DFT results

We ran SevenNet-0 (machine-learned potential) on RuIrO4 (Cmmm) and found that its average volume per atom is 11 A^3/atom.